First-principles data

LiAg2VS4 [I-42m] was studied in r2SCAN, where its shortest V–S bond length equals 2.16 Å, its shortest Li–S bond length equals 2.50 Å and its shortest Ag–S bond length equals 2.52 Å.
C34H22N6O14Zn4 [P-1] was studied in r2SCAN+rVV10, where its N 2p electron count per atom (filled states) equals 3.3, its centroid of the occupied N 2p PDOS (E_VBM = 0) equals -5.48 eV, its H 1s electron count per atom (filled states) equals 0.7 and its centroid of the occupied H 1s PDOS (E_VBM = 0) equals -6.04 eV.
AgAu2Sn2 [Immm] was studied in r2SCAN, where its reflectance at 450 nm equals 78 %, its reflectance at 550 nm equals 78 %, its reflectance at 633 nm equals 80 % and its reflectance at 650 nm equals 80 %.
ScNiRh2 [P4/mmm] was studied in r2SCAN, where its CIELAB lightness equals 79, its CIELAB a* equals 4, its colour coordinate b* equals -2 and its CIELAB chroma equals 5.
Ti4SnC2 [R-3m] was studied in r2SCAN, where its D_calc equals 5.56 g/cm3.
MgPTe3 [R-3] was studied in r2SCAN+rVV10 shifted to the HSE06 gap, where its computed optical absorption onset relative to Eg equals 0.21 eV, its energy at which direct absorption first reaches 10 per micrometre equals 2.35 eV, its direct absorption coefficient at 589 nm equals 1.9 per μm and its ideal solar cell efficiency for a 0.5 μm thick absorber with direct absorption only equals 21.5 %.
TiRhPdGe [I-4m2] was studied in r2SCAN, where its reflectance at 450 nm equals 53 %, its reflectance at 550 nm equals 54 %, its reflectance at 633 nm equals 52 % and its reflectance at 650 nm equals 52 %.
AgIn4Sn4 [I-42m] was studied in r2SCAN, where its absorptive part of the interband relative permittivity at 0.5 eV equals 100, its absorptive part of the interband relative permittivity at 0.75 eV equals 82, its absorptive part of the interband relative permittivity at 1 eV equals 50, its absorptive part of the interband relative permittivity at 1.25 eV equals 44, its absorptive part of the interband relative permittivity at 1.5 eV equals 49 and its absorptive part of the interband relative permittivity at 2 eV equals 19.